First-principles data

Al1 Cu4 Ti2 W1(010) surface [P2$_{1}$/m, monoclinic], film 8.4 angstroms in thickness by HISS → E$_{vac}$ − E$_{F}$ 3.73 eV
S6 Sn1 Ti1 Zr1, nanosheet by vdW-DF3-opt1 → E$_{vac}$ − E$_{VBM}$ 6.52 eV
CaMgLa2 [P4/mmm], Ta substituting for Ca, 1 in 8 by HSE06 → DOS within ~0.4 eV of E$_{F}$ 0.945 states/eV per atom
Nb1 S8 Sn3, antimony incorporated on the niobium sublattice in a sheet, 1/4 substitution by PBEsol → substitution energy E$_{sub}$ 1.81 eV